Simulation summary

Task: estimate the r2SCAN+U result for monoclinic Tm3Ni2TaO9 (P21/c) (remark: 4f moments left out).
Answer: magnetization M 0.00 μB/atom

Q: What does HSE06, on the structure from r2SCAN+U, of the electrons alone, at long wavelengths give for orthorhombic MnTiO4 (Cmmm)?
A: The HSE06 refractive index is 2.679 and the birefringence at the HSE06 level is 0.294.